Task: estimate the DFT (PBEsol) result for YOs2P2 (I4/mmm, tetragonal).
Answer: volume 16 Å3/atom

Task: estimate the DFT-LDA result for Ga3AlP2As2 (Pmm2, orthorhombic).
Answer: volume 21 Å3/atom

Q: What does r2SCAN+rVV10 give for YZrB4 (P6/mmm, hexagonal)?
A: The volume is 11 Å3/atom.

Task: estimate the DFT (PBEsol) result for Cu3CeBi2 (P-3m1, trigonal).
Answer: volume 20 Å3/atom

Q: What does rev-vdW-DF2 give for SrCu4Sb2 (R-3m, rhombohedral)?
A: The volume is 19 Å3/atom.

Task: estimate the DFT (PBEsol) result for LiTaRuPb (F-43m, cubic).
Answer: volume 16 Å3/atom

Q: What does r2SCAN+rVV10 give for ZrTiS2Se2 (P3m1)?
A: The volume is 23 Å3/atom.

Task: estimate the DFT (PBEsol) result for Zr3Cu (P4/mmm, tetragonal).
Answer: volume 20 Å3/atom